According to DFT-HSE06, ScGaIn6Al2N10 in C2 has a density of 6.009 g/cm³, a mean distance to the nearest neighbour of 2.053 Å, a lattice constant a of 4.812 Å, a lattice constant b of 23.81 Å, a lattice constant c of 4.812 Å and a β of the conventional cell of 90.02 °. At the DFT-HSE06 level, BeZn₂Te₂Se in Cm, #8 shows a density of 5.281 g/cm³, a mean distance to the nearest neighbour of 2.465 Å, a lattice constant a of 21.49 Å, a lattice constant b of 4.123 Å, a lattice constant c of 7.129 Å and a β of the conventional cell of 109.3 °.